First-principles data

TiAuAl (space group F-43m) by PET-MAD-S 1.6 (machine-learned potential) → arithmetic mean of the Voigt and Reuss shear moduli 39.79 GPa, modulus of elasticity (Hill average) 108.3 GPa, c11 166.3 GPa, c12 111.2 GPa, c44 50.90 GPa, Hill-averaged Poisson ratio 0.361
Al2GaMgSr (space group No. 44) by SevenNet-l3i5 (machine-learned potential) → arithmetic mean of the Voigt and Reuss shear moduli 19.60 GPa, modulus of elasticity (Hill average) 51.43 GPa, Hill-averaged Poisson ratio 0.312, longitudinal sound velocity vl (polycrystalline) 4.602 km/s, transverse acoustic velocity vT in polycrystalline form 2.407 km/s, elastic Debye temperature θD 281.4 K